{"formula": "La2CeIr9", "sg": "R3m", "xc": "DFT-LDA", "ΔE_mix vs. R-3m LaIr3 and R-3m CeIr3 [meV atom⁻¹]": 2.419}
{"formula": "LaCe2Ir9", "sg": "R3m", "xc": "DFT (PBEsol)", "ΔE_mix vs. R-3m LaIr3 and R-3m CeIr3 [meV atom⁻¹]": 6.987}